Computed values

crystal	space group	system	method	remark	result
rutile TiO2	P42/mnm	Co on Ti's site, net spin 1 μB at charge 0 and 2 μB at charge -1, in a metastable form at charge -1	HSE06	the same atoms are lower as another defect; a lower electronic state was found; depends on the cell's size; the host also self-traps holes; such barriers missed their lab check, and real ones can be far lower	classical activation energy for hole capture at charge -1, from the CC diagram 0.03 eV; Marcus activation energy for hole capture by the defect in charge state -1 0.04 eV
gas-phase oxidative addition TaHCp2 + SiH4 → TaH2(SiH3)Cp2	-	-	ωB97M-V on a saddle from the learned potential OrbMol-v2	not checked against measurements; DFT didn't confirm this saddle; strong spin-orbit coupling is left out	transition-state electronic energy relative to the separated reactants, triplet path, step 2 of 2 81.2 kJ mol⁻¹
zircon (ZrSiO4)	-	complex of phosphorus incorporated on the silicon sublattice and fluorine incorporated on the oxygen sublattice, charge +1, spin 1/2, about Cs symmetry, nucleus: Zr with 7 O at 2.11 to 2.27 Å and 1 F at 2.23 Å, 3.53 Å from the atom with the most spin	HSE06	this charge is never the stable one; the isotropic part is numerically unsure by about 3 MHz; the isotropic part lacks core polarization	⁹¹Zr principal hyperfine coupling constant of smallest magnitude -7.76 MHz; intermediate-magnitude principal value of the ⁹¹Zr hyperfine tensor -7.92 MHz; ⁹¹Zr principal hyperfine coupling constant of largest magnitude -13.7 MHz
amorphous indium zinc oxide with an atomic In:Zn ratio of 1:1	-	In atom (bonded to 5 O; 3.54 Å from the defect) at interstitial H (charge -1; as H on metal; nearest metals In at 1.9 Å, Zn at 2.0 Å, In at 2.2 Å, In at 3.0 Å and In at 3.4 Å)	r2SCAN	not checked against measurements; a learned potential made the glass; usually not the lowest form at this charge; includes a lasting rearrangement of the glass; without the cell's charged background, about 0.2 eV higher per unit of positive charge; with the core hole its sign may differ	initial-state In 1s core-level shift (CLS) from the mean In binding energy in the defect-free film 0.23 eV; In 1s binding energy shift without final-state effects, relative to the same atom in the absence of the defect -0.01 eV
reaction Ni(Cp)* → Ni(cyclo[CCHCHCHCH])* + H* on Al/Ni-terminated NiAl(110) precovered with 3.2 I per nm²	-	slab area 0.94 × 10⁻¹⁴ cm² per cell	harmonic transition-state theory on optB88-vdW//rev-vdW-DF2	the same calculation in rev-vdW-DF2 missed its lab check on clean surfaces' barriers; an adsorbate's ring lies on the surface, and has nearly left its metal; the barrier may be too high, as the path starts above the reactants' lowest state	log10 k_b (s⁻¹ per site, unit coverages) at 300 °C 4.2
CoAl	Pm-3m	pulled along [111] under a steady isostatic pressure of 8 GPa, otherwise free to deform, stress and strain zeroed after pressurization	PBEsol	-	tensile Cauchy stress σ at a strain of 15% 31.7 GPa; tensile Cauchy stress σ at a strain of 17.5% 33.1 GPa; tensile Cauchy stress σ at a strain of 20% 34.0 GPa; tensile Cauchy stress σ at a strain of 22.5% 34.6 GPa; tensile Cauchy stress σ at a strain of 25% 34.9 GPa; tensile Cauchy stress σ at a strain of 27.5% 34.8 GPa
MgO	-	complex of nitrogen incorporated on the oxygen sublattice and lithium incorporated on the magnesium sublattice, charge 0, spin 1, about C2v symmetry, nucleus: O with 6 Mg at 2.09 to 2.11 Å, 3.01 Å from the atom with the most spin, mean of 2 alike	HSE06	-	a_iso(¹⁷O) 1.32 MHz; anisotropic part b of the ¹⁷O hyperfine interaction (A∥ = a_iso + 2b) -0.14 MHz; ¹⁷O C_Q -0.30 MHz; η_EFG 0.88; Voronoi atomic spin population ρ -0.003 electrons; p-projected spin magnetization within the atom's PAW sphere -0.002 electrons
the aqueous oxidation of the Ge-Si bond of GeH(OH)2-SiH3 (a cluster model of SiGe) by H2O2 with HCl	-	3 further explicit waters, etchant at 1 mol/L, its parts already together, multistep oxidation	r2SCAN-D4/SMD//B3LYP-D4	this method missed its lab check; no saddle was found, so a constrained structure stands in for it	ΔG‡(TS2) with respect to the separated reactants for Ge–Si bond scission at 25 °C 63.6 kJ mol⁻¹
amorphous indium zinc oxide with an atomic In:Zn ratio of 1:2	-	Zn atom (bonded to 5 O; 3.59 Å from the defect) at an O vacancy with one H 4.2 Å away (charge -1; as H on metal; the missing O was bonded to 2 In and 2 Zn; the metals nearest to the vacant site are In at 1.6 Å, Zn at 2.0 Å, Zn at 2.5 Å, In at 3.1 Å and Zn at 3.3 Å)	r2SCAN	such values missed their lab check; a learned potential made the glass; it may ionize in a larger cell; metals trap two of the electrons, and in HSE06 such forms are almost never as stable as charge +1	⁶⁷Zn quadrupole coupling constant (C_Q) -16.7 MHz; quadrupolar asymmetry 0.66
cubic In2O3	-	complex of the hydrogen interstitial and nitrogen incorporated on the oxygen sublattice, M_tot = 1 μ_B at q = +3, M_tot = 0 μ_B at q = +2, metastable state at q = +3	r2SCAN	it has rearranged away from the named sites; one charge is never the lowest (negative U); the pair isn't bound at some charges; one vibration describes it poorly; one charge would lose its carrier to a band; such values missed their lab check	effective phonon frequency ħΩ for charge state +3 in the +3/+2 configuration coordinate diagram 23 meV; Huang-Rhys parameter for charge state +2, from the relaxed geometry of charge state +3 39; effective phonon frequency ħΩ for charge state +2 in the +3/+2 configuration coordinate diagram 28 meV; full width at half maximum of the emission band at 0 K for electron capture at charge +3 0.45 eV
amorphous indium gallium oxide with an atomic In:Ga ratio of 1:2	-	Ga atom (bonded to 5 O at 1.88 to 2.06 Å), melt-quench model no. 5, without defects	LAK on r2SCAN geometries	such values missed their lab check; a learned potential made the glass	C_Q (e²qQ/h) of ⁷¹Ga 7.7 MHz
hydroxylated α-Al2O3(0001), with 15.3 bridging OH per nm²	-	C atom (in a molecule with no bond to the surface; bonded to 3 H and C) of intact adsorbed BuNH2, coverage 0.73 per nm²	HSE06 ΔSCF on r2SCAN+rVV10 geometries	not checked against measurements	core-level C 1s binding-energy shift (relative to C bonded to 3 H and C in gaseous BuNH2) -0.83 eV
polar orthorhombic (Pca21) HfO2 with Sr on 6.25% of the cation sites and Nb on 12.5% of the cation sites	-	stress-free, one Hf26Nb4Sr2O64 SQS, homogeneous ferroelectric reversal along the tetragonal-mediated path	r2SCAN+rVV10	the tetragonal structure is distorted	mean anion shift relative to the cation sublattice 0.550 Å; average dynamical charge per anion along the switching path -1.96 e
a Ge dangling bond (backed by three O) with added H near the interface of GeO2 on Ge(111)	-	5.9 Å into the amorphous GeO2 from interface 2	HISS	one site in one model; shallow levels aren't counted; a lower structure may be missing	thermodynamically stable charge state across the entire band gap of Ge 0.00 e
shorted capacitor of polar (Pca21) Hf0.5Zr0.5O2 (001) on Ti-ended TiN(111) and under RuAl(110)	-	8 cation planes thick, ordered alloy, rock-salt TiN and CsCl-type RuAl strained to fit the film, abrupt single-domain model, polarization counted from cubic fluorite, polarized away from the top interface	r2SCAN+rVV10	not checked against measurements; the film became distorted at an interface	out-of-plane polarisation at the film centre normalised to the bulk value 80 %
bare copper (111) substrate	-	band of the bend of CH bonded to two C and Cu (mixed with the bend of CH bonded to two C; the 2nd highest in wavenumber of 8 such; one mode per cell) at the reacting site after the step RuCp2 → Ru(C5H5)* + C5H5*, computational cell 0.9 nm² in area	r2SCAN+rVV10	such values missed their lab check in r2SCAN+rVV10; the product may have lower forms	harmonic frequency ω 1257 cm^-1; harmonic wavenumber ν̃ of the deuterated analogue (D instead of H) 984 cm^-1